Computed values

Calculations on a Cd_{Sb} center in a sheet of ScSbSe3 (1/4 substitution) with r2SCAN+rVV10 yield a ΔE_sub of -0.08 eV.

With r²SCAN, we obtain for a Ce_{Y} center in hexagonal delafossite YCuO2 (1/8 substitution) (remark: doubtful: it includes the strain energy of another functional's geometry) a ΔE_sub of 1.09 eV.

With r²SCAN, we obtain for an Ir_{Cd} center in stannite Cu2CdSiTe4 (1/4 substitution) a ΔE_sub of 2.25 eV.

With N12, we obtain for a Sc_{Sr} center in scheelite-type SrMoO4 (1/4 substitution) a ΔE_sub of 1.61 eV.

With r²SCAN, we obtain for a Ge_{Si} center (site 2 of 3) in Y2Ir3AuSi4 in C222 (1/12 substitution) (remark: doubtful: it includes the strain energy of another functional's geometry) a ΔE_sub of 0.67 eV.

With r²SCAN, we obtain for an Au_{Pd} center in LaPd in Pnma (1/16 substitution) a ΔE_sub of -0.10 eV.

With r2SCAN+SOC, we obtain for a Sr_{Y} center in CaYIr4 in F-43m (1/4 substitution) a ΔE_sub of 1.65 eV.

With r2SCAN+rVV10, we obtain for a B_{Pt} center in 1T-PtSe2 in P-3m1 (1/9 substitution) (remark: doubtful: it includes the strain energy of another functional's geometry) a ΔE_sub of 2.59 eV.

With r2SCAN-L, we obtain for a Ca_{Mg} center (next to 4 Ir, 4 Li and 6 Mg) in Li2MgIr in P-43m (1/8 substitution) (remark: doubtful: it includes the strain energy of another functional's geometry) a ΔE_sub of 0.49 eV.

Calculations on Li substituting for Mg in MgScZnIn in F-43m (1 in 8) with r2SCAN+SOC yield a ΔE_sub of -0.44 eV.

With optPBE-vdW, we obtain for S substituting for Te in Ga4TeSe3 in Pmn21 (1 in 4) a ΔE_sub of -0.84 eV.

With MS-PBEl, we obtain for a Cd_{Al} center in ZrRuAl in P31m (1/9 substitution) (remark: doubtful: it includes the strain energy of another functional's geometry) a ΔE_sub of 1.44 eV.

With r²SCAN, we obtain for a Sr_{Eu} center (10-fold site) in Eu3Pt2 in R-3 (1/18 substitution) a ΔE_sub of 0.43 eV.

Calculations on a Cu_{Ni} center in half-Heusler TiNiSb (1/8 substitution) with r²SCAN yield a ΔE_sub of 1.51 eV.

With r2SCAN+rVV10, we obtain for a Bi_{Ge} center (next to 4 Si) in SiGe in P-4m2 (1/32 substitution) (remark: doubtful: it includes the strain energy of another functional's geometry) a ΔE_sub of 1.64 eV.

Calculations on a Te_{Sb} center in Sc2AsSb in P63/mmc (1/8 substitution) with HSE06 (remark: doubtful: it includes the strain energy of another functional's geometry) yield a ΔE_sub of -0.92 eV.